First-principles data

We ran r2SCAN on Cu at the bcc Ta Σ5 (310)[001] symmetric tilt GB (substitutional at the most compressed Ta site, one solute per 1.04 nm²) (remark: this method missed its lab check) and found that its segregation energy relative to a substitutional site in bulk Ta (negative = favorable segregation) is -0.14 eV.